Simulation summary

[r²SCAN+rVV10 with HSE06 band edges] Immm K₂PtS₂ (011)/P6₃mc ZnO (112̄0) heterojunction: valence band discontinuity ΔEv (positive if higher in K₂PtS₂) = 1.64 eV, conduction band discontinuity ΔEc (positive if higher in K₂PtS₂) = 1.52 eV
[r²SCAN+rVV10] Pnna SnWO₄ (010)/P6₃/mmc WSe₂ (0001): work of separation (WoS) = 0.202 J m-2, minimum interfacial distance = 3.54 angstrom, interface dipole Δ = 0.0826 eV
[r²SCAN+rVV10] Fm3̄m NiSi₂ (111)/R3m InGaZnO₄ (112̄0) (remark: this method failed a lab check: work of separation): work of separation (WoS) = 1.60 J m-2
[r²SCAN+D4] Bi1 Te3 Y1 [R3m]: shear modulus = 18 GPa, modulus of elasticity = 44 GPa
[r²SCAN+rVV10] R3̄m RbDyS₂ (101̄4)/F4̄3m InAs (110): work of separation (WoS) = 0.498 J m-2, minimum interfacial distance = 2.63 angstrom, interface dipole Δ = -1.28 eV
[r²SCAN+rVV10] Au (001) deposited on fluorite-structured SrF₂ (111) (remark: this method failed a lab check: a work of adhesion's change between two substrates): interfacial cleavage energy = 0.450 J m-2, adhesion work (no more than twice the surface energy of the metal) = 0.447 J m-2, wetting angle θ = 133 °
[r²SCAN+rVV10] P6/mmm MgB₂ (101̄1)/P4/mmm Sr₂Nb₅O₉ (001): work of separation (WoS) = 1.47 J m-2, minimum interfacial distance = 1.56 angstrom, work function of MgB₂ minus that of Sr₂Nb₅O₉ = 0.633 eV
[r²SCAN+rVV10] Pm3̄n V₃Sb (111)/P6₃/mmc Ru (0001): work of separation (WoS) = 5.07 J m-2, minimum interfacial distance = 2.35 angstrom, work function of V₃Sb minus that of Ru = -1.26 eV
[HSE06 with spin–orbit coupling] Si₀.₁₈₇₅Ge₀.₇₈₁₂₅Sn₀.₀₃₁₂₅/Ge on a (110) Ge substrate: conduction band discontinuity ΔEc (positive if higher in Ge) = -0.0132 eV, valence band discontinuity ΔEv (positive if higher in Si₀.₁₈₇₅Ge₀.₇₈₁₂₅Sn₀.₀₃₁₂₅) = -0.102 eV, calculated bandgap of Si₀.₁₈₇₅Ge₀.₇₈₁₂₅Sn₀.₀₃₁₂₅ = 0.831 eV, calculated bandgap of Ge = 0.716 eV
[r²SCAN+rVV10] Cr1 Mg1 O4 [Cmcm]: net magnetic moment μ = 0.0 μB/atom
[r²SCAN+rVV10] P6₃/mcm Ti₅Si₃ (101̄0)/Fm3̄m TiC (100): work of separation (WoS) = 3.66 J m-2, minimum interfacial distance = 2.03 angstrom, work function of Ti₅Si₃ minus that of TiC = -0.856 eV
[r²SCAN+rVV10 with HSE06 band edges] Immm CsO (010)/I4₁/amd TbVO₄ (100) heterojunction (remark: 4f levels left out): valence band discontinuity ΔEv (positive if higher in CsO) = 3.29 eV, conduction band discontinuity ΔEc (positive if higher in CsO) = 2.06 eV
[r²SCAN+rVV10] F4̄3m YNiBi (100)/Pm3̄m BaSnO₃ (100): work of separation (WoS) = 2.01 J m-2, minimum interfacial distance = 1.89 angstrom, interface dipole Δ = 0.422 eV
[r²SCAN] La3Cu4Si4 [Immm]: energy liberated by reaction with solid Al = 0.64 eV per Al atom, weight gain in the first step of aluminum uptake = 4.3 %
[r²SCAN+rVV10 with HSE06 band edges] I4/mmm BaO₂ (001)/C2/c Y₂MoO₆ (100) heterojunction: valence band discontinuity ΔEv (positive if higher in BaO₂) = 0.953 eV, conduction band discontinuity ΔEc (positive if higher in BaO₂) = 1.48 eV
[r²SCAN+rVV10] Pbam Ca₂SnO₄ (111)/P4₂/mnm GeO₂ (101), lattice match 2: work of separation (WoS) = 1.58 J m-2, minimum interfacial distance = 1.76 angstrom, interface dipole Δ = -2.47 eV
[r²SCAN+rVV10 with HSE06 band edges] P42/mnm MgF2(101) on I-4 InPS4(100): valence band discontinuity ΔEv (positive if higher in MgF₂) = -2.93 eV, conduction band discontinuity ΔEc (positive if higher in MgF₂) = 3.23 eV
[r²SCAN+rVV10 with HSE06 band edges] Cm B₄C (010)/Fm3̄m CeO₂ (111) heterojunction: valence band discontinuity ΔEv (positive if higher in B₄C) = 1.58 eV, conduction band discontinuity ΔEc (positive if higher in B₄C) = 1.89 eV
[r²SCAN+rVV10] P-6m2 WN(10-12) on P63cm GdInO3(10-10) (remark: this method failed a lab check: work of separation): work of separation (WoS) = 2.85 J m-2
[r²SCAN+rVV10] P2₁/c Sr₂B₂O₅ (001)/Fm3̄m CdF₂ (110): work of separation (WoS) = 1.75 J m-2, minimum interfacial distance = 2.18 angstrom, interface dipole Δ = -0.665 eV
[r²SCAN+rVV10] C2/m NbSb₂ (001)/I4₁/a BaMoO₄ (001), lattice match 3: minimum interfacial distance = 1.98 angstrom, interface dipole Δ = 0.358 eV
[r²SCAN+rVV10 with HSE06 band edges] P42/mnm TiO2(101) on Pbcn AlTaO4(001), fit 3: valence band discontinuity ΔEv (positive if higher in TiO₂) = 0.724 eV, conduction band discontinuity ΔEc (positive if higher in TiO₂) = -0.885 eV
[r²SCAN+rVV10] Ni (111) deposited on Hf-terminated orthorhombic perovskite-structured SrHfO₃ (010) (remark: this method failed a lab check: a work of adhesion's change between two substrates): interfacial cleavage energy = 1.57 J m-2, adhesion work (no more than twice the surface energy of the metal) = 1.57 J m-2, wetting angle θ = 111 °
[r²SCAN+rVV10 with HSE06 band edges] Pna21 ZnCl2(010) on P63/mmc MoTe2(0001): valence band discontinuity ΔEv (positive if higher in ZnCl₂) = -3.87 eV, conduction band discontinuity ΔEc (positive if higher in ZnCl₂) = 0.492 eV
[r²SCAN+rVV10] Pa3̄ PdAs₂ (100)/Pca2₁ PtGeSe (100), lattice match 2 (remark: this method failed a lab check: work of separation): work of separation (WoS) = 1.98 J m-2
[a dielectric-dependent hybrid with spin–orbit coupling] β-Al₀.₂₅In₀.₅Ga₁.₂₅O₃/β-AlGaO₃ on a (010) β-Ga₂O₃ substrate (remark: this method failed a lab check: barrier for holes): valence band discontinuity ΔEv (positive if higher in β-Al₀.₂₅In₀.₅Ga₁.₂₅O₃) = 0.136 eV
[r²SCAN+rVV10] R3̄ ZnTiO₃ (0001)/P3̄m1 Ge₂Sb₂Te₅ (0001): work of separation (WoS) = 0.489 J m-2, minimum interfacial distance = 2.86 angstrom, interface dipole Δ = 0.722 eV
[r²SCAN+rVV10] Fm3̄m Ag (110)/Ia3̄ AgSbF₆ (110): minimum interfacial distance = 2.37 angstrom, interface dipole Δ = -2.89 eV
[dielectric-dependent PBE0] La₀.₇Zr₀.₃ON₀.₄₃–4H-SiC interface (remark: a learned potential made the glass): calculated insulator band gap = 3.69 eV
[r²SCAN+rVV10] P3̄m1 SrMg₂As₂ (101̄1)/F4̄3m InP (110): work of separation (WoS) = 0.524 J m-2, minimum interfacial distance = 2.46 angstrom, interface dipole Δ = -1.31 eV
[r²SCAN+rVV10 with HSE06 band edges] P2₁/c MoO₂ (010) deposited on F4̄3m InSb (100) (remark: this method failed a lab check: a barrier's change between two metals on one substrate): n-type SBH = 0.211 eV, p-type SBH = -0.122 eV
[r²SCAN+rVV10 with HSE06 band edges] Sn (100)/single-layer MoS₂ (remark: this method failed a lab check: a barrier's change between two contacts, against spectra): n-type SBH = 0.430 eV, p-type SBH = 1.65 eV